Computed values

amorphous InGaZnO4 of low density (5.53 g/cm³), O atom (neighbours Ga at 1.82 Å (which has 4 O), In at 2.05 Å (5 O), In at 2.25 Å (4 O); 3.21 Å from the defect) at an O vacancy holding one H (charge -1; as H on metal; the missing O was bonded to 2 In and 1 Ga; nearest metals In at 1.9 Å, Ga at 1.9 Å, In at 2.1 Å, Zn at 3.9 Å and Zn at 3.9 Å) by r2SCAN (remark: such values missed their lab check; a learned potential made the glass; metals trap two of the electrons, and in HSE06 such forms are almost never as stable as charge +1) → electric quadrupole coupling constant C_Q of the O-17 nucleus 4.09 MHz, electric-field-gradient (EFG) asymmetry η 0.30